Computed values

Q: What does r2SCAN give for antiperovskite lithium oxybromide?
A: The density is 3.13 g/cm³, the energy above competing phases is 39 meV/atom and the cohesive energy is 3.62 eV/atom.

Task: estimate the HSE06, with r2SCAN's spin-orbit correction result for HgMgTe₂ (I-42d, No. 122) (wavelength: 355, thickness: 2000, diameter: 80, bias: 5, gap: HSE06, bands: hse06).
Answer: calculated band gap in the photodiode 1.31 eV

Task: estimate the a fit to the RPA's screening (on r2SCAN's bands) result for Zr₂(PO₄)₂(SO₄) (zirconium phosphate sulfate) (Pc, No. 7).
Answer: inverse range of the screening 1.30 Å⁻¹

Q: What does r2SCAN+rVV10 give for the (010) AuRbS₃ surface (C2/c, No. 15)?
A: The ionization energy is 4.7 eV.